{"compound": "Bi2O2Se", "space_group": "I4/mmm", "system": "(100) surface, 5.8 Å film", "method": "PBEsol", "specific surface energy [J/m²]": 0.9}
{"compound": "trigonal Sn2GeSeTe2(11-20) surface", "space_group": "P3m1", "system": "8.5 Å slab", "method": "PET-OMAD-S (machine-learned potential)", "specific surface energy [J/m²]": 0.3}
{"compound": "trigonal PbSiGe2(11-20) surface", "space_group": "P3m1", "system": "8.3 Å slab", "method": "PBEsol", "specific surface energy [J/m²]": 0.7}
{"compound": "cubic Li2PtSb(110) surface", "space_group": "F-43m", "system": "18.0 Å slab", "method": "PBEsol", "remark": "doubtful: it includes the strain energy of another functional's geometry", "specific surface energy [J/m²]": 0.8}
{"compound": "tetragonal AgCuSn(100) surface", "space_group": "I4/mmm", "system": "6.2 Å slab", "method": "LDA", "remark": "doubtful: it includes the strain energy of another functional's geometry", "specific surface energy [J/m²]": 1.2}
{"compound": "orthorhombic PdNiGeSi(100) surface", "space_group": "Pmn2_1", "system": "5.1 Å slab", "method": "SevenNet-0 (machine-learned potential)", "specific surface energy [J/m²]": 0.9}
{"compound": "trigonal InGaSb2(11-20) surface", "space_group": "P3m1", "system": "8.9 Å slab", "method": "SevenNet-l3i5 (machine-learned potential)", "specific surface energy [J/m²]": 0.3}
{"compound": "rhombohedral GeSnSSe(11-20) surface", "space_group": "R3m", "system": "8.0 Å slab", "method": "PBEsol", "specific surface energy [J/m²]": 0.3}
{"compound": "CdSiCS", "space_group": "P3m1", "system": "(11-20) surface, 10.0 Å film", "method": "AM05", "remark": "doubtful: it includes the strain energy of another functional's geometry", "specific surface energy [J/m²]": 0.4}
{"compound": "B2 NiAl", "space_group": "Pm-3m", "system": "(110) surface, 12.3 Å film", "method": "EAM (force field)", "specific surface energy [J/m²]": 1.9}
{"compound": "GaAlN2", "space_group": "P4/mmm", "system": "(110) surface, 10.4 Å film", "method": "PBEsol", "specific surface energy [J/m²]": 1.2}
{"compound": "CuAlTe2", "space_group": "I-42d", "system": "(110) surface, 10.8 Å film", "method": "MS2", "remark": "doubtful: it includes the strain energy of another functional's geometry", "specific surface energy [J/m²]": 0.4}
{"compound": "Co3Mn", "space_group": "Pm-3m", "system": "(111) surface, 5.9 Å film", "method": "MEAM (force field)", "specific surface energy [J/m²]": 1.8}
{"compound": "Cu(110) surface", "system": "7.6 Å slab", "observed": "Cu (Fm-3m): mean surface energy = 1.65 J/m² (solid-vapour)", "method": "WC", "remark": "doubtful: it includes the strain energy of another functional's geometry", "specific surface energy [J/m²]": 1.9}
{"compound": "FeW3", "space_group": "Fm-3m", "system": "(110) surface, 4.4 Å film", "method": "EAM (force field)", "specific surface energy [J/m²]": 2.5}
{"compound": "hexagonal Hf3As2S3(10-10) surface", "space_group": "P-62m", "system": "12.3 Å slab", "method": "PBE", "remark": "doubtful: it includes the strain energy of another functional's geometry", "specific surface energy [J/m²]": 1.3}
{"compound": "monoclinic HfTiGe2(010) surface", "space_group": "P2_1/m", "system": "11.4 Å slab", "method": "LDA (VWN)", "remark": "doubtful: it includes the strain energy of another functional's geometry", "specific surface energy [J/m²]": 1.9}
{"compound": "B2 RuTi(110) surface", "space_group": "Pm-3m", "system": "8.6 Å slab", "method": "r2SCAN", "specific surface energy [J/m²]": 2.8}
{"compound": "orthorhombic HfNb2CN2(010) surface", "space_group": "Imm2", "system": "8.8 Å slab", "method": "PBEsol", "specific surface energy [J/m²]": 1.8}
{"compound": "purple plague (AuAl2)", "space_group": "Fm-3m", "system": "(111) surface, 6.9 Å slab", "method": "r2SCAN", "specific surface energy [J/m²]": 1.2}
{"compound": "orthorhombic ZrTa2C3(010) surface", "space_group": "Pmmn", "system": "9.1 Å slab", "method": "r2SCAN", "remark": "doubtful: it includes the strain energy of another functional's geometry", "specific surface energy [J/m²]": 1.5}
{"compound": "tetragonal SnGeO4(110) surface", "space_group": "I4_1md", "system": "7.0 Å slab", "method": "PBE", "specific surface energy [J/m²]": 0.8}
{"compound": "cubic PdSe2(010) surface", "space_group": "Pa-3", "system": "6.3 Å slab", "method": "LDA", "specific surface energy [J/m²]": 0.4}
{"compound": "rhombohedral CoAl(10-10) surface", "space_group": "R-3m", "system": "5.5 Å slab", "method": "SevenNet-0 (machine-learned potential)", "specific surface energy [J/m²]": 1.9}
{"compound": "In2GaAl2P5", "space_group": "R3m", "system": "(11-20) surface, 4.0 Å film", "method": "LDA", "remark": "doubtful: it includes the strain energy of another functional's geometry", "specific surface energy [J/m²]": 0.7}
{"compound": "orthorhombic WMo2(010) surface", "space_group": "Fmmm", "system": "8.9 Å slab", "method": "EAM (force field)", "specific surface energy [J/m²]": 2.3}
{"compound": "NiRu", "space_group": "P4/mmm", "system": "(101) surface, 4.2 Å film", "method": "SevenNet-l3i5 (machine-learned potential)", "specific surface energy [J/m²]": 1.6}
{"compound": "GaAl3PAs3", "space_group": "R3m", "system": "(11-20) surface, 8.0 Å film", "method": "PBE", "specific surface energy [J/m²]": 0.7}
{"compound": "rhombohedral TaSiC2(11-20) surface", "space_group": "R3m", "system": "4.8 Å slab", "method": "optB88-vdW", "remark": "doubtful: it includes the strain energy of another functional's geometry", "specific surface energy [J/m²]": 2.2}
{"compound": "TaMo", "space_group": "Cmmm", "system": "(100) surface, 11.2 Å film", "method": "PET-OMat-S (machine-learned potential)", "specific surface energy [J/m²]": 3.0}
{"compound": "zinc-blende BN(110) surface", "system": "3.8 Å slab", "method": "PBEsol", "specific surface energy [J/m²]": 3.4}
{"compound": "tetragonal RhNiAs(100) surface", "space_group": "P4/nmm", "system": "12.4 Å slab", "method": "PET-MAD-S 1.6 (machine-learned potential)", "specific surface energy [J/m²]": 1.6}